First-principles data

We ran r2SCAN on a Ga atom (bonded to 4 O; 3.20 Å from the defect) at two interstitial H from a split H2 (charge 0; as one H on metal and a hydroxyl; the metals nearest to either H are In at 1.9 Å, In at 2.4 Å, Ga at 2.4 Å, In at 2.5 Å and In at 2.9 Å) in amorphous indium-gallium oxide (3:1 In:Ga) (remark: such values missed their lab check; a learned potential made the glass) and found that its ⁷¹Ga QCC (C_Q) is 11.9 MHz and its EFG tensor asymmetry is 0.89.

When gaseous MoO2(acac) (name: (acetylacetonato)dioxomolybdenum) is calculated with binary-encounter-Bethe (BEB) theory on G0W0 levels//ωB97X-D3(BJ) (remark: not checked against measurements), the electron-impact total ionization cross section (TICS) at 8 eV is 0.0164 Å², the electron-impact total ionization cross section (TICS) at 10 eV is 0.182 Å², the electron-impact total ionization cross section (TICS) at 12 eV is 0.799 Å², the electron-impact total ionization cross section (TICS) at 15 eV is 2.68 Å², the electron-impact total ionization cross section (TICS) at 20 eV is 7.24 Å² and the electron-impact total ionization cross section (TICS) at 30 eV is 14.3 Å².

We ran binary-encounter-Bethe (BEB) theory on G0W0 levels//ωB97X-D3(BJ) on gaseous ZnF (name: zinc monofluoride) (remark: this method missed its lab check) and found that its maximum total electron ionization cross section σ_max is 4.59 Å².

We ran r²SCAN+rVV10 on a shorted metal-ferroelectric-metal structure of Pca2_1 HfO2(001) with Mo(110) as top and bottom electrodes (8 cation planes thick, bcc Mo strained to fit the film, abrupt single-domain model, polarization counted from cubic fluorite, with 1/2 H added for each outermost cation at its top interface, polarized toward the top interface, planes counted from the interface that the polarization points away from) (remark: not checked against measurements) and found that its mean QTAIM charge of the cations in cation plane 1 is 2.45 e, its mean QTAIM charge of the cations in cation plane 2 is 2.66 e, its mean QTAIM charge of the cations in cation plane 3 is 2.66 e, its mean QTAIM charge of the cations in cation plane 4 is 2.66 e, its mean QTAIM charge of the cations in cation plane 5 is 2.66 e and its mean QTAIM charge of the cations in cation plane 6 is 2.66 e.

We ran DD-r²SCAN on H in an interstitial position complexed with Hf on the Al site (H_i–Hf_Al) in rhombohedral lanthanum aluminium oxide in R-3c (energetically preferred configuration in each charge state) (remark: rough, as the host's stress is far from linear; not checked against measurements) and found that its pressure coefficient of ε(+1/0) − E_V is 3 meV/GPa and its ∂(E_CBM − ε(+1/0))/∂P is -11 meV/GPa.

When the recoil ejection of N from the surface of bare cubic TaN(100) (one trajectory, outermost N atom with 5 N-Ta bonds to the surface given 11.22 eV at 50° from the outward surface normal, random unshadowed azimuth, cell area 0.77 nm², T = 0 K) is calculated with r²SCAN molecular dynamics, the N restoring force (t = 74.46 fs) is 0.25 eV/Å.

When the elementary step SiH3Cl* → SiH2Cl* + H* on NiSi(111) (Ni/Si termination) precovered with 1.9 cyclopentadienyl (Cp) per nm² (supercell area of 1.54 nm²) is calculated with RPBE//rev-vdW-DF2 (remark: not checked against measurements; an adsorbed state may be short-lived), the reaction energy at infinite separation of the adsorbed species is -1.38 eV.

We ran harmonic transition-state theory on RPBE//rev-vdW-DF2 on the reaction cod* → cyclo[CH2CH2CHCHCH2CHCHCH]* + H* on Al/Cu-terminated η2-CuAl(001) (axes b < c < a) (cod: 1,5-cyclooctadiene) and found that its lg(k_fwd/s⁻¹) at 200 °C is 0.4, its lg(k_fwd/s⁻¹) at 300 °C is 2.5, its lg(k_fwd/s⁻¹) at 400 °C is 4.0, its log10(k_rev/s⁻¹) at 300 °C, per site at unit coverages is 6.8 and its log10 of the reactive sticking coefficient at 300 °C is -13.3.

We ran r2SCAN on an In atom (neighbours O at 2.03, 2.07, 2.15, 2.22 and 2.37 Å; nearest metal In at 3.24 Å; 2.33 Å from the defect) at an O vacancy (charge +2; the missing O was bonded to 3 In; nearest metals In at 2.3 Å, In at 2.7 Å, In at 2.8 Å, Zn at 2.9 Å and Zn at 3.0 Å) in amorphous indium-zinc oxide (2:1 In:Zn) (remark: not checked against measurements; a learned potential made the glass; includes a lasting rearrangement of the glass; without the cell's charged background, about 0.2 eV higher per unit of positive charge; with the core hole its sign may differ) and found that its initial-state ΔBE(In 1s) vs. the In mean in the defect-free film is 0.30 eV and its initial-state indium 1s core-electron binding energy minus that of the same atom without the defect is 0.60 eV.

We ran r2SCAN on an In atom (bonded to 6 O at 2.12 to 2.26 Å) in amorphous indium-zinc oxide (1:1 In:Zn) (quenched sample no. 6, free of defects) (remark: such values missed their lab check, which had only other elements; a learned potential made the glass) and found that its ¹¹⁵In quadrupolar coupling constant C_Q is -63 MHz and its EFG tensor asymmetry is 0.65.

When the reaction Hf(N(CH3)2)3(NH3)* → Hf(HN(CH3)2)(N(CH3)2)2(NH2)* on Hf/N-terminated HfN(100) is calculated with r²SCAN+rVV10//rev-vdW-DF2 (remark: this method puts whole depositions too far uphill), the reaction energy at infinite separation of the adsorbed species is -0.76 eV.

When SiH2(NHtBu)2 adsorbed on W(110), with half a layer of O in threefold hollows (2×1) (coverage 0.59 per nm², intact) is calculated with r²SCAN+rVV10 (remark: at best metastable, as a reacted form is lower in r2SCAN+rVV10), the E_def(surface) is 0.10 eV, the adsorbate contribution to the deformation energy is 0.52 eV, the adsorbate-slab interaction energy, excluding deformation energies is -2.08 eV and the nonlocal correlation contribution to the adsorption energy (dispersion) is -0.86 eV.

We ran optB88-vdW//rev-vdW-DF2 on ring-opening reaction of cyclo[CCCHCHCHCH]* to adsorbed CCHCHCHCHC over Ir(100) (remark: not checked against measurements) and found that its reaction energy at infinite separation of the adsorbed species is 0.55 eV.

We ran RPBE on a single Nb adatom at a B step (with a triangular microfacet) of Ti(0001) (remark: the adatom is metastable, as it's lower once it enters or rearranges the surface) and found that its ΔE(terrace → step foot) is -1.065 eV.

We ran PBEsol on HSE06 geometries on H in an interstitial position complexed with a substitutional Ag atom (H_i–Ag_Si) in c-elemental silicon (charge 0, spin 1, about C3v symmetry, nucleus: Si with 4 Si at 2.34 to 2.36 Å, 5.81 Å from the atom with the most spin, mean of 3 alike) (remark: not fully relaxed; the isotropic part lacks core polarization) and found that its ²⁹Si Fermi contact term is -3.99 MHz and its axial spin-dipolar term b of the ²⁹Si A-tensor (A∥ = a_iso + 2b) is -0.63 MHz.

We ran RPBE//r²SCAN+rVV10 on the reaction NH3(g) + CH3* → NH2* + CH4(g) (exchange with a surface group; the molecule's H atom bonds to the surface group's C atom, and the rest of the molecule stays on the surface) at a surface Ga atom on −1.5% in-plane-strained GaN(0001) surface covered with H apart from the reacting site (H on 3 of every 4 surface atoms, including a neighbouring Ga, 1.02 nm² slab cell) (remark: not checked against measurements) and found that its pre-reaction adsorption energy, negative when bound is -1.13 eV, its energy change on going from the separated reactants to the separated products is -0.67 eV and its reaction energy to the adsorbed product state, referenced to the separated reactants, before desorption is -0.01 eV.